DFT results

- Ga4Al2AsSb5 in C2, -1% (001) biaxial strain: MACE-MPA-0 (machine-learned potential) energy relative to the unstrained cell 1.568 meV/atom, mean in-plane stress, positive in tension -0.883 GPa
- W3CrO12 in Cm, +2% (001) biaxial strain: r²SCAN energy relative to the unstrained cell 2.461 meV/atom, mean in-plane stress, positive in tension 2.378 GPa